zinc-blende Ge₀.₅Si₀.₅ [No. 216], Ca_{Si} defect, ordered model, charge -2, Ca relaxed off the site
functional: r²SCAN + T-matrix
remark: not checked against measurements; the real, disordered material conducts heat much less well
resonance frequency for phonon scattering: 1.8 THz

alpha-quartz SiO₂ [No. 154], Sn_{Si}–Oᵢ complex, charge +2, spin 1, about C1 symmetry, nucleus: O with 2 Si at 1.61 to 1.62 Å, 2.59 Å from the atom with the most spin
functional: DD-PBE0 on HSE06 geometries
isotropic part of the ¹⁷O hyperfine tensor: -0.77 MHz
anisotropic ¹⁷O hyperfine coupling constant b (A∥ = a + 2b): -0.96 MHz
¹⁷O NQCC: -5.57 MHz
site spin magnetisation (Voronoi-cell integration): 0.006 electrons

gaseous FeI2(CO)3⁺, doublet, rearranged, cation of: tricarbonyldiiodoiron
functional: r²SCAN-D4//ωB97X-D3(BJ)
remark: the quartet is spin-contaminated, so the true gap may differ much; a ground state's spin is unsure; lacks the spin-orbit correction
quartet–doublet electronic energy gap (E_Q − E_D): 0.59 eV

am-Al₂O₃ with a surface F concentration of 7.2 at./nm², Si atom (bonded to 2 H and 2 Cl) of intact adsorbed SiH2Cl2, coverage 0.90 per nm²
functional: r²SCAN+rVV10
remark: one small patch, and a learned potential made the glass; the surface is metastable, as it has a lower form
Si–H bond length: 1.46 Å
Si-Cl bond length (min): 2.03 Å
max. Si-Cl bond distance: 2.13 Å
z coordinate relative to the highest non-hydrogen atom of the slab without adsorbate: 1.2 Å

bare Cu(111), reaction SiMe2(nOct)(NMe2) → SiMe2(nOct)* + NMe2* (SiMe2(nOct)(NMe2) = (dimethylamino)dimethyl(octyl)silane), 1.48 nm² cell, gas at 10 Pa
functional: transition-state theory on r²SCAN+rVV10
remark: this method missed its lab check on sticking probabilities; crowded by its periodic images; the product can fall back, so it assumes a further step that takes 1 s; with estimated vibrations
log10 of the net rate per site in s⁻¹ at 150 °C, ignoring competing reactions: -9.1
log10 of the net rate per site in s⁻¹ at 250 °C, ignoring competing reactions: -6.1
log10 of the net rate per site in s⁻¹ at 350 °C, ignoring competing reactions: -7.1
log10 of the net rate per site in s⁻¹ at 450 °C, ignoring competing reactions: -8.5

cubic Al-Sc compound Al₃Sc [No. 221], Hf_{Al} defect, rich limits set by the pure elements or spontaneous vacancies, ignoring other compounds
functional: PBEsol on r²SCAN geometries
remark: not checked against measurements
Hf impurity formation energy in the Al-rich limit, referenced to bulk Hf: 1.19 eV
Hf impurity formation energy in the Sc-rich limit, referenced to bulk Hf: 0.56 eV

amorphous In-Zn-O with In:Zn = 1:3, O atom (neighbours Zn at 1.84 Å (which has 3 O), Zn at 2.01 Å (4 O), Zn at 2.08 Å (4 O), Zn at 2.35 Å (5 O); 3.54 Å from the defect) at an O vacancy (charge +2; the missing O was bonded to 1 In and 3 Zn; nearest metals In at 2.1 Å, Zn at 2.3 Å, Zn at 2.7 Å, Zn at 3.1 Å and Zn at 3.2 Å)
functional: r²SCAN with half a core hole
remark: such values missed their lab check; a learned potential made the glass
defect-induced shift of the same atom's O K-edge onset: -0.50 eV
shift of the intensity-weighted mean energy of the O K-edge absorption vs. the same atom with the defect absent: -0.37 eV

Si dangling bond with two Ge back bonds and one O back bond near the interface between a HfO₂/SiO₂ stack and Si₀.₇₅Ge₀.₂₅(001) strained to the Si lattice constant, 0.4 Å into the Si0.75Ge0.25 from interface 4, the lower (001) face of Si0.75Ge0.25 against SiO2, total charge +1, reaction: Si-H + H on an anion → bare Si + H2
functional: r²SCAN
remark: one path at one site in one model; the same calculation in HSE06 missed its lab check
barrier height for the reverse reaction: 0.61 eV